{"compound": "Ta2W2Se5Te3", "space_group": "P3m1", "method": "rev-vdW-DF2", "cell volume per atom [A^3/atom]": 23.1}
{"compound": "Pt4GeHf", "space_group": "P-6m2, No. 187", "method": "r2SCAN", "average DOS within approximately ±0.2 eV of the Fermi level [states/eV per atom]": 0.490}
{"compound": "NbTiCSi", "space_group": "P4/mmm", "system": "at 1.5 GPa", "method": "WC", "average DOS within approximately ±0.2 eV of the Fermi level [states/eV per atom]": 0.446, "mean Fermi velocity ⟨v_F⟩ [10⁵ m/s]": 4.844}
{"compound": "NbTa2AsO10", "space_group": "Pm, No. 6", "system": "external pressure of 20 GPa", "method": "PBE", "cell volume per atom [A^3/atom]": 12.4}